DFT results

compound & symmetry & system & method & remark & result \\
\hline
Si & Fd-3m & Ni on Si's site at the perfect 60° dislocation, Burgers vector 1/2⟨110⟩, line along ⟨110⟩, glide plane (111), core structure: glide set, with a 5/7 ring and its core atoms paired along the line, one defect per 15.4 Å of line & r2SCAN meta-GGA & - & Ni nearest-neighbour distance at the dislocation core (q = 0) 2.21 Å; Löwdin charge on Ni at the dislocation core in charge state 0 0.49 e; distance r from the core center, most stable site, charge state 0 2.6 Å; ΔV/V (Voronoi) of its most favorable site in the clean core (q = 0) -0.3 % \\
an extra Ni atom in amorphous As2Se3 & - & charge +3, mean over cells' lowest sites & r2SCAN meta-GGA & this method missed its lab check; a learned potential made the glass; charge or spin leaves the guest in some cells; the guest binds to a flaw of the glass in some cells & minimum interatomic distance to Ni 2.38 Å \\
gallium monophosphide & F$\bar{4}$3m, no. 216 & Ni substituting for Ga at the P core of a 30° Shockley partial, Burgers vector 1/6⟨112⟩, line along ⟨110⟩, glide plane (111), core structure: glide set, with its core atoms paired along the line, one defect per 15.4 Å of line & r2SCAN meta-GGA & - & distance between nickel and its closest atom in the bulk, charge -1 2.27 Å; Lowdin charge of Ni, bulk defect in charge state -1 0.83 e; Hirshfeld magnetic moment of Ni in the bulk in charge state -1 1.23 μB \\